Relaxed structures from a DFT study of a neutral Bi atom on Si's site in clean Si(001)-2×1, with its top layer of P

They can include metastable forms and reference structures, such as a clean host or a free molecule. Learned potentials proposed many of the starting structures, and made any amorphous part.

A slab (BiH32P16Si207, net moment 1 μB), relaxed in r2SCAN+rVV10 with the first 64 atoms held:
256
Lattice="15.3748 0 0 0 15.3748 0 0 0 32.5" pbc="T T F"
H 1.133 1.922 6
H 2.711 1.922 6
H 4.977 1.922 6
H 6.554 1.922 6
H 8.82 1.922 6
H 10.398 1.922 6
H 12.664 1.922 6
H 14.242 1.922 6
H 1.133 5.766 6
H 2.711 5.766 6
H 4.977 5.766 6
H 6.554 5.766 6
H 8.82 5.766 6
H 10.398 5.766 6
H 12.664 5.766 6
H 14.242 5.766 6
H 1.133 9.609 6
H 2.711 9.609 6
H 4.977 9.609 6
H 6.554 9.609 6
H 8.82 9.609 6
H 10.398 9.609 6
H 12.664 9.609 6
H 14.242 9.609 6
H 1.133 13.453 6
H 2.711 13.453 6
H 4.977 13.453 6
H 6.554 13.453 6
H 8.82 13.453 6
H 10.398 13.453 6
H 12.664 13.453 6
H 14.242 13.453 6
Si 0 1.922 6.968
Si 3.844 1.922 6.968
Si 7.687 1.922 6.968
Si 11.531 1.922 6.968
Si 0 5.766 6.968
Si 3.844 5.766 6.968
Si 7.687 5.766 6.968
Si 11.531 5.766 6.968
Si 0 9.609 6.968
Si 3.844 9.609 6.968
Si 7.687 9.609 6.968
Si 11.531 9.609 6.968
Si 0 13.453 6.968
Si 3.844 13.453 6.968
Si 7.687 13.453 6.968
Si 11.531 13.453 6.968
Si 0 0 8.327
Si 3.844 0 8.327
Si 7.687 0 8.327
Si 11.531 0 8.327
Si 0 3.844 8.327
Si 3.844 3.844 8.327
Si 7.687 3.844 8.327
Si 11.531 3.844 8.327
Si 0 7.687 8.327
Si 3.844 7.687 8.327
Si 7.687 7.687 8.327
Si 11.531 7.687 8.327
Si 0 11.531 8.327
Si 3.844 11.531 8.327
Si 7.687 11.531 8.327
Si 11.531 11.531 8.327
Si 1.922 0 9.681
Si 5.766 0 9.689
Si 9.609 0 9.679
Si 13.452 0.001 9.689
Si 1.922 3.844 9.679
Si 5.766 3.844 9.689
Si 9.609 3.844 9.679
Si 13.453 3.844 9.689
Si 1.922 7.687 9.679
Si 5.766 7.687 9.689
Si 9.609 7.687 9.679
Si 13.453 7.687 9.689
Si 1.922 11.531 9.681
Si 5.766 11.531 9.689
Si 9.609 11.531 9.679
Si 13.452 11.53 9.689
Si 1.922 1.923 11.034
Si 9.609 1.923 11.033
Si 1.922 5.766 11.033
Si 9.609 5.766 11.033
Si 1.922 9.608 11.034
Si 9.609 9.608 11.033
Si 1.921 13.453 11.037
Si 9.608 13.453 11.032
Si 13.45 13.453 11.05
Si 5.767 1.923 11.052
Si 13.453 1.923 11.052
Si 5.766 5.766 11.052
Si 13.452 5.766 11.052
Si 5.767 9.608 11.051
Si 13.453 9.608 11.053
Si 5.766 13.453 11.052
Si 0.011 1.924 12.402
Si 3.835 1.924 12.401
Si 7.7 1.923 12.402
Si 11.519 1.923 12.402
Si 0.01 5.766 12.4
Si 3.834 5.766 12.401
Si 7.699 5.765 12.401
Si 11.519 5.766 12.401
Si 0.011 9.607 12.402
Si 3.835 9.608 12.401
Si 7.7 9.608 12.402
Si 11.519 9.608 12.402
Si 0.005 13.453 12.401
Si 3.835 13.453 12.402
Si 7.699 13.453 12.402
Si 11.518 13.453 12.401
Si 0.013 0.001 13.758
Si 3.831 0.002 13.759
Si 7.707 0.001 13.76
Si 11.512 0.001 13.759
Si 0.016 3.846 13.762
Si 3.829 3.845 13.761
Si 7.706 3.845 13.762
Si 11.512 3.845 13.762
Si 0.016 7.685 13.762
Si 3.829 7.686 13.761
Si 7.706 7.686 13.762
Si 11.512 7.686 13.762
Si 0.013 11.53 13.758
Si 3.831 11.529 13.759
Si 7.706 11.53 13.76
Si 11.512 11.53 13.759
Si 5.77 0.003 15.085
Si 13.448 0.006 15.083
Si 5.768 3.846 15.086
Si 13.451 3.848 15.085
Si 5.768 7.685 15.085
Si 13.451 7.683 15.085
Si 1.922 11.534 15.145
Si 5.77 11.528 15.085
Si 13.448 11.525 15.083
Si 1.922 15.372 15.145
Si 9.61 0.002 15.157
Si 1.923 3.846 15.154
Si 9.609 3.846 15.159
Si 1.923 7.685 15.154
Si 9.609 7.685 15.159
Si 9.609 11.529 15.157
Si 5.77 1.926 16.431
Si 13.441 1.93 16.432
Si 5.769 5.766 16.434
Si 13.446 5.766 16.437
Si 5.77 9.605 16.431
Si 13.441 9.601 16.432
Si 5.774 13.453 16.425
Si 13.46 13.453 16.416
Si 1.915 1.917 16.516
Si 9.608 1.924 16.533
Si 1.924 5.766 16.533
Si 9.609 5.766 16.538
Si 1.915 9.614 16.515
Si 9.608 9.607 16.533
Si 1.937 13.453 16.522
Si 9.613 13.453 16.527
Si 3.888 1.909 17.819
Si 7.638 1.928 17.847
Si 15.317 1.921 17.827
Si 3.902 5.765 17.844
Si 7.635 5.766 17.85
Si 15.32 5.766 17.838
Si 3.888 9.622 17.819
Si 7.638 9.603 17.847
Si 15.317 9.61 17.827
Si 3.911 13.453 17.839
Si 7.639 13.453 17.838
Si 11.595 13.453 17.824
Si 15.335 13.453 17.817
Si 11.576 1.938 17.852
Si 11.579 5.766 17.855
Si 11.576 9.593 17.852
Si 3.938 0.002 19.197
Si 7.618 0.002 19.197
Si 11.625 0 19.182
Si 3.904 3.821 19.178
Si 7.61 3.849 19.217
Si 15.283 3.838 19.19
Si 11.581 3.857 19.234
Si 3.903 7.71 19.179
Si 7.61 7.682 19.217
Si 11.581 7.674 19.234
Si 15.283 7.693 19.19
Si 3.938 11.529 19.197
Si 7.618 11.529 19.197
Si 11.626 11.532 19.181
Si 15.315 11.536 19.178
Si 15.315 15.369 19.178
Si 9.628 0.002 20.374
Si 1.908 3.834 20.383
Si 1.908 7.697 20.383
Si 1.935 11.533 20.385
Si 9.629 11.529 20.374
Si 1.935 15.372 20.385
Si 9.585 3.869 20.469
Si 9.585 7.662 20.47
Si 5.782 0.007 20.721
Si 5.74 3.803 20.689
Si 13.449 3.843 20.717
Si 5.74 7.728 20.69
Si 13.448 7.689 20.718
Si 5.782 11.524 20.721
Si 13.477 11.541 20.685
Si 13.477 15.365 20.685
Si 1.843 5.766 21.649
Si 1.94 1.917 21.673
Si 9.638 1.903 21.689
Si 1.941 9.614 21.673
Si 9.638 9.628 21.69
Si 1.942 13.453 21.673
Si 9.639 13.453 21.652
Si 9.554 5.765 21.824
Si 5.559 5.766 21.981
Si 13.49 1.898 22.106
Si 13.436 5.766 22.14
Si 13.49 9.633 22.107
Si 5.789 13.453 22.13
Si 13.48 13.453 22.113
Si 5.812 1.915 22.171
Si 5.811 9.617 22.171
Si 0.239 1.91 23.236
Si 3.641 1.919 23.241
Si 11.373 1.864 23.225
Si 3.534 5.765 23.2
Si 0.239 9.621 23.236
Si 3.64 9.612 23.242
Si 11.372 9.667 23.226
Si 0.24 13.453 23.237
Si 3.644 13.453 23.242
Si 7.946 13.453 23.222
Si 11.342 13.453 23.222
Si 7.988 1.817 23.305
Si 0.186 5.766 23.25
Si 11.327 5.765 23.305
Si 7.987 9.714 23.305
Bi 7.679 5.765 23.749
P 3.085 -0.001 24.515
P 10.92 3.726 24.543
P 0.763 3.837 24.509
P 3.059 3.852 24.496
P 0.763 7.694 24.509
P 3.059 7.678 24.496
P 10.919 7.805 24.544
P 0.786 11.535 24.515
P 3.084 11.532 24.516
P 8.502 11.613 24.527
P 10.808 11.567 24.517
P 8.502 15.293 24.527
P 10.809 15.339 24.516
P 0.787 15.371 24.516
P 8.726 3.409 24.837
P 8.725 8.122 24.837

A slab (BiH32P16Si207, net moment 1 μB), relaxed in r2SCAN+rVV10 with the first 64 atoms held:
256
Lattice="15.3748 0 0 0 15.3748 0 0 0 32.5" pbc="T T F"
H 1.133 1.922 6
H 2.711 1.922 6
H 4.977 1.922 6
H 6.554 1.922 6
H 8.82 1.922 6
H 10.398 1.922 6
H 12.664 1.922 6
H 14.242 1.922 6
H 1.133 5.766 6
H 2.711 5.766 6
H 4.977 5.766 6
H 6.554 5.766 6
H 8.82 5.766 6
H 10.398 5.766 6
H 12.664 5.766 6
H 14.242 5.766 6
H 1.133 9.609 6
H 2.711 9.609 6
H 4.977 9.609 6
H 6.554 9.609 6
H 8.82 9.609 6
H 10.398 9.609 6
H 12.664 9.609 6
H 14.242 9.609 6
H 1.133 13.453 6
H 2.711 13.453 6
H 4.977 13.453 6
H 6.554 13.453 6
H 8.82 13.453 6
H 10.398 13.453 6
H 12.664 13.453 6
H 14.242 13.453 6
Si 0 1.922 6.968
Si 3.844 1.922 6.968
Si 7.687 1.922 6.968
Si 11.531 1.922 6.968
Si 0 5.766 6.968
Si 3.844 5.766 6.968
Si 7.687 5.766 6.968
Si 11.531 5.766 6.968
Si 0 9.609 6.968
Si 3.844 9.609 6.968
Si 7.687 9.609 6.968
Si 11.531 9.609 6.968
Si 0 13.453 6.968
Si 3.844 13.453 6.968
Si 7.687 13.453 6.968
Si 11.531 13.453 6.968
Si 0 0 8.327
Si 3.844 0 8.327
Si 7.687 0 8.327
Si 11.531 0 8.327
Si 0 3.844 8.327
Si 3.844 3.844 8.327
Si 7.687 3.844 8.327
Si 11.531 3.844 8.327
Si 0 7.687 8.327
Si 3.844 7.687 8.327
Si 7.687 7.687 8.327
Si 11.531 7.687 8.327
Si 0 11.531 8.327
Si 3.844 11.531 8.327
Si 7.687 11.531 8.327
Si 11.531 11.531 8.327
Si 1.922 0 9.68
Si 5.766 0.001 9.689
Si 9.609 0 9.68
Si 13.453 0.002 9.688
Si 1.922 3.844 9.68
Si 5.766 3.844 9.689
Si 9.609 3.844 9.68
Si 13.453 3.844 9.689
Si 1.922 7.688 9.68
Si 5.766 7.687 9.689
Si 9.609 7.688 9.68
Si 13.453 7.687 9.689
Si 1.922 11.531 9.68
Si 5.766 11.531 9.689
Si 9.609 11.531 9.68
Si 13.453 11.529 9.688
Si 1.922 1.922 11.035
Si 9.609 1.922 11.035
Si 1.922 5.766 11.034
Si 9.609 5.766 11.034
Si 1.922 9.609 11.035
Si 9.609 9.609 11.035
Si 1.922 13.453 11.033
Si 5.766 13.453 11.05
Si 9.609 13.453 11.033
Si 13.453 13.453 11.045
Si 5.766 1.922 11.052
Si 13.453 1.922 11.052
Si 5.766 5.766 11.052
Si 13.453 5.766 11.052
Si 5.766 9.609 11.052
Si 13.453 9.609 11.052
Si 0.011 1.922 12.403
Si 3.834 1.922 12.403
Si 7.697 1.922 12.402
Si 11.52 1.922 12.403
Si 0.011 5.766 12.402
Si 3.833 5.765 12.402
Si 7.698 5.766 12.402
Si 11.52 5.765 12.402
Si 0.011 9.609 12.403
Si 3.834 9.609 12.402
Si 7.697 9.609 12.403
Si 11.52 9.609 12.403
Si 0.007 13.453 12.395
Si 3.834 13.453 12.4
Si 7.697 13.453 12.401
Si 11.524 13.453 12.395
Si 3.829 -0.001 13.76
Si 7.702 -0.001 13.761
Si 0.017 3.845 13.762
Si 3.827 3.844 13.762
Si 7.704 3.844 13.762
Si 11.514 3.844 13.762
Si 0.017 7.687 13.762
Si 3.827 7.687 13.762
Si 7.704 7.687 13.762
Si 11.514 7.686 13.762
Si 0.014 11.535 13.757
Si 3.829 11.532 13.761
Si 7.703 11.532 13.761
Si 11.517 11.535 13.757
Si 0.014 15.371 13.757
Si 11.517 15.371 13.757
Si 5.765 -0.001 15.089
Si 13.453 -0.001 15.085
Si 5.766 3.843 15.086
Si 13.453 3.845 15.086
Si 5.765 7.688 15.086
Si 13.453 7.686 15.086
Si 1.919 11.538 15.147
Si 5.766 11.532 15.089
Si 9.612 11.537 15.147
Si 13.453 11.532 15.085
Si 1.92 15.368 15.147
Si 9.612 15.368 15.147
Si 1.922 3.843 15.156
Si 9.609 3.843 15.156
Si 1.922 7.688 15.156
Si 9.609 7.688 15.156
Si 5.766 1.923 16.433
Si 13.453 1.922 16.429
Si 5.766 5.766 16.431
Si 13.453 5.766 16.433
Si 5.765 9.609 16.433
Si 13.453 9.609 16.429
Si 5.766 13.453 16.438
Si 13.453 13.453 16.431
Si 1.914 1.912 16.518
Si 9.618 1.912 16.517
Si 1.923 5.766 16.532
Si 9.608 5.765 16.532
Si 1.914 9.619 16.517
Si 9.617 9.619 16.518
Si 1.926 13.453 16.529
Si 9.605 13.453 16.529
Si 3.885 1.908 17.827
Si 7.647 1.907 17.826
Si 11.584 1.921 17.836
Si 15.322 1.92 17.836
Si 3.898 5.766 17.842
Si 7.633 5.765 17.842
Si 11.582 5.766 17.841
Si 15.324 5.765 17.841
Si 3.884 9.624 17.826
Si 7.646 9.623 17.827
Si 11.584 9.611 17.836
Si 15.322 9.611 17.836
Si 3.897 13.453 17.85
Si 7.634 13.452 17.85
Si 11.579 13.454 17.835
Si 15.327 13.452 17.835
Si 3.924 0.003 19.211
Si 7.609 0.002 19.211
Si 11.605 -0.001 19.194
Si 3.894 3.827 19.18
Si 7.636 3.825 19.179
Si 11.607 3.842 19.198
Si 15.298 3.841 19.198
Si 3.895 7.706 19.179
Si 7.637 7.704 19.18
Si 11.608 7.69 19.198
Si 15.299 7.69 19.198
Si 3.922 11.529 19.211
Si 7.607 11.528 19.211
Si 11.604 11.533 19.194
Si 15.301 11.532 19.194
Si 15.302 15.373 19.194
Si 1.922 0.003 20.403
Si 9.611 0.005 20.403
Si 1.915 3.839 20.414
Si 9.615 3.84 20.414
Si 1.916 7.691 20.414
Si 9.616 7.692 20.414
Si 1.92 11.527 20.403
Si 9.61 11.528 20.403
Si 5.766 3.659 20.605
Si 5.765 7.872 20.605
Si 13.453 3.838 20.702
Si 13.453 7.693 20.702
Si 5.765 11.543 20.734
Si 13.453 11.54 20.695
Si 5.766 15.363 20.734
Si 13.453 15.366 20.695
Si 1.914 1.92 21.699
Si 9.615 1.921 21.701
Si 1.86 5.765 21.692
Si 9.671 5.766 21.692
Si 1.916 9.61 21.7
Si 9.617 9.611 21.7
Si 1.921 13.452 21.681
Si 9.61 13.454 21.681
Si 13.452 1.906 22.106
Si 13.453 5.766 22.109
Si 13.454 9.625 22.106
Si 13.453 13.453 22.123
Si 5.766 1.886 22.177
Si 5.766 9.645 22.177
Si 5.766 13.453 22.153
Bi 5.766 5.765 22.284
Si 0.189 1.904 23.244
Si 11.342 1.902 23.244
Si 0.166 5.766 23.245
Si 11.365 5.766 23.245
Si 0.19 9.629 23.244
Si 11.342 9.628 23.244
Si 0.216 13.453 23.241
Si 11.315 13.453 23.241
Si 3.598 1.927 23.284
Si 7.932 1.927 23.287
Si 3.599 9.604 23.286
Si 7.934 9.604 23.285
Si 3.613 13.452 23.256
Si 7.919 13.454 23.256
Si 3.326 5.766 23.459
Si 8.207 5.765 23.461
P 0.65 3.825 24.527
P 10.883 3.825 24.526
P 0.648 7.706 24.526
P 10.882 7.706 24.527
P 0.752 11.542 24.52
P 3.051 11.54 24.533
P 8.483 11.54 24.533
P 10.781 11.54 24.519
P 0.751 15.366 24.519
P 3.048 15.366 24.533
P 8.48 15.366 24.534
P 10.779 15.364 24.519
P 2.933 3.808 24.633
P 8.601 3.811 24.636
P 2.93 7.72 24.635
P 8.599 7.723 24.634

A slab (BiH32P16Si207, net moment 1 μB), relaxed in r2SCAN+rVV10 with the first 64 atoms held:
256
Lattice="15.3748 0 0 0 15.3748 0 0 0 32.5" pbc="T T F"
H 1.133 1.922 6
H 2.711 1.922 6
H 4.977 1.922 6
H 6.554 1.922 6
H 8.82 1.922 6
H 10.398 1.922 6
H 12.664 1.922 6
H 14.242 1.922 6
H 1.133 5.766 6
H 2.711 5.766 6
H 4.977 5.766 6
H 6.554 5.766 6
H 8.82 5.766 6
H 10.398 5.766 6
H 12.664 5.766 6
H 14.242 5.766 6
H 1.133 9.609 6
H 2.711 9.609 6
H 4.977 9.609 6
H 6.554 9.609 6
H 8.82 9.609 6
H 10.398 9.609 6
H 12.664 9.609 6
H 14.242 9.609 6
H 1.133 13.453 6
H 2.711 13.453 6
H 4.977 13.453 6
H 6.554 13.453 6
H 8.82 13.453 6
H 10.398 13.453 6
H 12.664 13.453 6
H 14.242 13.453 6
Si 0 1.922 6.968
Si 3.844 1.922 6.968
Si 7.687 1.922 6.968
Si 11.531 1.922 6.968
Si 0 5.766 6.968
Si 3.844 5.766 6.968
Si 7.687 5.766 6.968
Si 11.531 5.766 6.968
Si 0 9.609 6.968
Si 3.844 9.609 6.968
Si 7.687 9.609 6.968
Si 11.531 9.609 6.968
Si 0 13.453 6.968
Si 3.844 13.453 6.968
Si 7.687 13.453 6.968
Si 11.531 13.453 6.968
Si 0 0 8.327
Si 3.844 0 8.327
Si 7.687 0 8.327
Si 11.531 0 8.327
Si 0 3.844 8.327
Si 3.844 3.844 8.327
Si 7.687 3.844 8.327
Si 11.531 3.844 8.327
Si 0 7.687 8.327
Si 3.844 7.687 8.327
Si 7.687 7.687 8.327
Si 11.531 7.687 8.327
Si 0 11.531 8.327
Si 3.844 11.531 8.327
Si 7.687 11.531 8.327
Si 11.531 11.531 8.327
Si 1.922 0.002 9.677
Si 5.765 0 9.69
Si 9.609 0.001 9.679
Si 13.453 0 9.69
Si 1.922 3.844 9.678
Si 5.765 3.844 9.69
Si 9.609 3.844 9.679
Si 13.453 3.844 9.69
Si 1.922 7.687 9.678
Si 5.765 7.688 9.69
Si 9.609 7.687 9.679
Si 13.453 7.688 9.69
Si 1.922 11.529 9.677
Si 5.765 11.531 9.69
Si 9.609 11.531 9.679
Si 13.453 11.531 9.69
Si 1.922 1.923 11.033
Si 9.609 1.922 11.034
Si 1.922 5.766 11.032
Si 9.609 5.766 11.034
Si 1.922 9.608 11.033
Si 9.609 9.609 11.034
Si 1.922 13.453 11.024
Si 9.609 13.453 11.031
Si 5.765 1.922 11.054
Si 13.454 1.922 11.054
Si 5.765 5.766 11.053
Si 13.454 5.765 11.053
Si 5.765 9.609 11.054
Si 13.454 9.609 11.054
Si 5.765 13.453 11.052
Si 13.454 13.453 11.052
Si 0.013 1.923 12.403
Si 3.831 1.922 12.403
Si 7.699 1.922 12.402
Si 11.52 1.921 12.402
Si 0.013 5.766 12.402
Si 3.831 5.766 12.402
Si 7.699 5.766 12.402
Si 11.52 5.765 12.402
Si 0.013 9.609 12.403
Si 3.831 9.609 12.403
Si 7.699 9.61 12.402
Si 11.52 9.61 12.402
Si 0.017 13.453 12.395
Si 3.827 13.453 12.395
Si 7.699 13.453 12.4
Si 11.519 13.453 12.4
Si 7.705 -0.001 13.76
Si 0.021 3.845 13.762
Si 3.823 3.845 13.762
Si 7.704 3.844 13.761
Si 11.514 3.843 13.762
Si 0.021 7.686 13.762
Si 3.823 7.686 13.762
Si 7.704 7.688 13.762
Si 11.514 7.687 13.761
Si 0.025 11.535 13.756
Si 3.819 11.535 13.756
Si 7.705 11.533 13.76
Si 11.514 11.532 13.76
Si 0.025 15.371 13.756
Si 3.819 15.371 13.756
Si 11.514 15.373 13.76
Si 5.763 3.843 15.082
Si 13.455 3.843 15.082
Si 5.764 7.688 15.082
Si 13.455 7.688 15.082
Si 5.758 11.54 15.071
Si 13.46 11.54 15.072
Si 5.758 15.366 15.072
Si 13.461 15.366 15.071
Si 1.922 -0.001 15.162
Si 1.922 3.845 15.163
Si 9.609 3.841 15.156
Si 1.922 7.686 15.163
Si 9.609 7.69 15.156
Si 1.922 11.532 15.162
Si 9.609 11.534 15.157
Si 9.609 15.372 15.157
Si 5.748 1.911 16.409
Si 13.47 1.91 16.409
Si 5.762 5.766 16.428
Si 13.457 5.765 16.428
Si 5.748 9.621 16.409
Si 13.47 9.62 16.409
Si 5.762 13.453 16.427
Si 13.456 13.453 16.427
Si 1.922 1.923 16.538
Si 9.609 1.92 16.531
Si 1.922 5.766 16.542
Si 9.609 5.766 16.528
Si 1.922 9.608 16.538
Si 9.609 9.611 16.531
Si 1.922 13.453 16.538
Si 9.609 13.453 16.537
Si 3.9 1.921 17.842
Si 7.613 1.898 17.812
Si 11.606 1.899 17.812
Si 15.319 1.919 17.842
Si 3.903 5.766 17.848
Si 7.632 5.766 17.833
Si 11.587 5.765 17.833
Si 15.316 5.765 17.848
Si 3.899 9.612 17.842
Si 7.613 9.632 17.812
Si 11.606 9.633 17.812
Si 15.319 9.61 17.842
Si 3.901 13.453 17.843
Si 7.627 13.453 17.839
Si 11.592 13.453 17.839
Si 15.317 13.453 17.843
Si 3.925 0 19.203
Si 15.293 -0.001 19.204
Si 3.928 3.843 19.207
Si 7.559 3.821 19.161
Si 11.66 3.821 19.162
Si 15.292 3.842 19.206
Si 3.927 7.69 19.206
Si 7.558 7.71 19.161
Si 11.66 7.71 19.161
Si 15.291 7.688 19.207
Si 3.926 11.532 19.204
Si 7.6 11.534 19.202
Si 11.619 11.535 19.202
Si 15.294 11.531 19.203
Si 7.6 15.371 19.202
Si 11.619 15.372 19.202
Si 9.61 3.607 20.219
Si 9.608 7.924 20.219
Si 1.921 -0.001 20.393
Si 1.923 3.84 20.394
Si 1.921 7.692 20.393
Si 1.923 11.533 20.393
Si 9.61 11.555 20.385
Si 9.609 15.351 20.385
Si 5.766 3.838 20.734
Si 13.452 3.839 20.734
Si 5.766 7.693 20.734
Si 13.453 7.693 20.734
Si 5.764 11.534 20.72
Si 13.454 11.534 20.72
Si 5.764 15.372 20.72
Si 13.455 15.372 20.72
Bi 9.609 5.766 21.628
Si 1.922 1.919 21.676
Si 9.61 1.864 21.7
Si 1.922 5.766 21.668
Si 1.922 9.612 21.676
Si 9.609 9.666 21.7
Si 1.922 13.453 21.679
Si 9.609 13.453 21.68
Si 5.765 1.914 22.148
Si 13.454 1.915 22.149
Si 5.765 9.617 22.149
Si 13.454 9.617 22.149
Si 5.766 13.453 22.141
Si 13.452 13.453 22.141
Si 5.742 5.766 22.156
Si 13.476 5.765 22.155
Si 0.228 1.919 23.247
Si 3.616 1.918 23.247
Si 0.24 5.766 23.249
Si 3.603 5.765 23.249
Si 0.228 9.613 23.247
Si 3.615 9.613 23.247
Si 0.222 13.454 23.247
Si 3.622 13.452 23.247
Si 7.909 13.453 23.248
Si 11.309 13.452 23.248
Si 7.911 1.911 23.264
Si 11.308 1.912 23.266
Si 7.911 9.619 23.266
Si 11.308 9.62 23.265
Si 7.772 5.767 23.463
Si 11.446 5.764 23.462
P 0.773 0.001 24.52
P 3.07 -0.001 24.518
P 0.774 3.842 24.518
P 3.069 3.841 24.519
P 0.774 7.69 24.519
P 3.069 7.689 24.518
P 0.774 11.532 24.518
P 3.071 11.531 24.519
P 8.46 11.538 24.522
P 10.758 11.536 24.523
P 8.46 15.369 24.523
P 10.758 15.368 24.522
P 8.455 3.799 24.588
P 10.764 3.797 24.59
P 8.455 7.734 24.59
P 10.764 7.732 24.588
